{"formula": "reaction IrCp(CO)2(g) → Ir(s) + 5/2 C2H2(g) + 2 CO(g)", "xc": "CCSD(T) with measured sublimation enthalpies", "ΔHr at 298 K [eV]": 5.51}
{"formula": "reaction Ni(CH2CHCH2)2(g) + H2(g) → Ni(s) + 2 CH3CHCH2(g)", "xc": "ωB97M(2) with measured sublimation enthalpies", "remark": "the same calculation in ωB97M-V missed its lab check", "ΔHr at 298 K [eV]": -0.50}